First-principles data

Compound, Case, Method, Remark, Result
amorphous SiO2 with 1.4 free OH per nm², "one impact of a neutral 50 eV Ar atom, incident at 30° from the normal, on a line that passes 1.65 Å from O 0.6 Å below the top and 1.90 Å from Si 1.2 Å below the top, slab at 0 K, depths below the host's highest atom, negative above it", r2SCAN molecular dynamics, "one trajectory, not a mean; a learned potential made the glass", depth coordinate of the projectile at time 26.7 fs 0.49 Å; depth coordinate of the projectile at time 31.2 fs 0.97 Å; depth coordinate of the projectile at time 53.6 fs 3.30 Å; depth coordinate of the projectile at time 60.5 fs 3.93 Å; depth coordinate of the projectile at time 96.5 fs 5.37 Å; depth coordinate of the projectile at time 240.5 fs 2.36 Å
"Si(100)-(2×1), with one Br on each dimer atom", "one impact of a neutral 25 eV Kr atom, incident along the normal, aimed at a point 0.1 Å from the highest Si atom, on a line that passes 0.77 Å from Br 2.1 Å above the top and 0.10 Å from Si at the top, slab at 0 K, depths below the host's highest atom, negative above it", r2SCAN molecular dynamics, "one trajectory, not a mean", depth coordinate of the projectile at time 59.9 fs -3.00 Å; depth coordinate of the projectile at time 90.3 fs -2.77 Å; depth coordinate of the projectile at time 215 fs -2.98 Å; depth coordinate of the projectile at time 340.5 fs -3.74 Å; depth coordinate of the projectile at time 424.5 fs -4.40 Å; depth coordinate of the projectile at time 550.5 fs -5.82 Å